Calculated properties

formula  space group  system  method  remark  result
BaMgCu  P4/nmm  +1% biaxial strain in the (001) plane  r2SCAN  doubtful  energy difference ΔE with respect to the unstrained lattice 0.749 meV/atom
triclinic AlIn2Se3  P1  +3.6% uniaxial strain along [010]  rev-vdW-DF2  -  energy difference ΔE with respect to the unstrained lattice 6.382 meV/atom; uniaxial stress σ (positive in tension) 2.024 GPa
SrPd4O8  R-3m  -3% biaxial strain in the (0001) plane  PET-MAD-S 1.6 (machine-learned potential)  -  energy difference ΔE with respect to the unstrained lattice 22.64 meV/atom; mean in-plane stress σ∥ (positive = tensile) -8.416 GPa
hexagonal RbPbBi  P6_3mc  +3% biaxial strain in the (11-20) plane  N12  -  energy difference ΔE with respect to the unstrained lattice 6.222 meV/atom; mean in-plane stress σ∥ (positive = tensile) 0.776 GPa
epsilon-ditungsten carbide  -  -1% biaxial strain in the (11-20) plane  MACE-MPA-0 (machine-learned potential)  -  energy difference ΔE with respect to the unstrained lattice 4.353 meV/atom; mean in-plane stress σ∥ (positive = tensile) -5.548 GPa
indium nitride  -  +3% shear strain between [11-20] and [1-100]  vdW-DF3-opt1  -  energy difference ΔE with respect to the unstrained lattice 2.260 meV/atom; shear stress component 1.567 GPa
tetragonal ordered Cd0.2Zn0.8O  I4/mmm  +2% biaxial strain in the (001) plane, other dimensions held  r2SCAN  -  energy difference ΔE with respect to the unstrained lattice 8.965 meV/atom; mean in-plane stress σ∥ (positive = tensile) 6.513 GPa
rhombohedral Ag3Au3O4  R-3m  +1.2% uniaxial strain along [0001]  MACE-MPA-0 (machine-learned potential)  -  energy difference ΔE with respect to the unstrained lattice 0.358 meV/atom; uniaxial stress σ (positive in tension) 0.542 GPa
orthorhombic NaCuSe  Cmme  -2% biaxial strain in the (001) plane  MACE-MPA-0 (machine-learned potential)  doubtful: it relaxed to a cell whose proportions differ from the given one's by over 8%  energy difference ΔE with respect to the unstrained lattice 0.912 meV/atom; mean in-plane stress σ∥ (positive = tensile) -0.292 GPa
cubic CuIr7  Fm-3m  -3% biaxial strain in the (001) plane, other dimensions held  r2SCAN  -  energy difference ΔE with respect to the unstrained lattice 66.57 meV/atom; mean in-plane stress σ∥ (positive = tensile) -27.69 GPa
tetragonal Y2Cu2In  P4/mbm  +2.4% uniaxial strain along [110]  r2SCAN+rVV10  doubtful  energy difference ΔE with respect to the unstrained lattice 3.414 meV/atom
Pb2CdBr6  P-31m  -0.5% uniaxial strain along [11-20]  LDA  -  energy difference ΔE with respect to the unstrained lattice 0.056 meV/atom; uniaxial stress σ (positive in tension) -0.124 GPa
monoclinic C2HgN2Se2  P2_1/c  -1% uniaxial strain along [010]  PET-OMAD-S+D3(BJ) (machine-learned potential)  -  energy difference ΔE with respect to the unstrained lattice 0.090 meV/atom; uniaxial stress σ (positive in tension) -0.153 GPa
CaNiN  P4/mmm  -0.8% uniaxial strain along [001]  MACE-MPA-0 (machine-learned potential)  -  energy difference ΔE with respect to the unstrained lattice 1.423 meV/atom; uniaxial stress σ (positive in tension) -3.863 GPa
rhombohedral Al2B3P4As  R3m  -3% biaxial strain in the (0001) plane  r2SCAN  -  energy difference ΔE with respect to the unstrained lattice 24.62 meV/atom; mean in-plane stress σ∥ (positive = tensile) -8.907 GPa
B1 titanium carbide  -  -1% uniaxial strain along [110]  MEAM (force field)  -  energy difference ΔE with respect to the unstrained lattice 1.238 meV/atom; uniaxial stress σ (positive in tension) -3.697 GPa